1. unsupported 6-cation-layer Hf₀.₅Zr₀.₅O₂ (001) slab cleaved from the tetragonal P42/nmc phase, 1 H₂O adsorbed on each side of the slab per 26 Å² cell, Hf and Zr on alternating planes, indexed to a 3.6 × 3.6 × 5.2 Å bulk cell: r2SCAN on r2SCAN+rVV10 geometries (remark: not checked against measurements) bulk energy difference ΔE, parent phase minus monoclinic (P21/c) phase 113.7 meV per cation
2. a free-standing (111) film of 5 cation layers cut from non-polar orthorhombic (Pbcn) ZrO2, indexed on a 5.0 × 5.6 × 5.2 Å cell, bare: one-shot HSE06 on r2SCAN+rVV10 orbitals and geometries (remark: not checked against measurements) bulk energy difference ΔE, parent phase minus monoclinic (P21/c) phase 108.6 meV per cation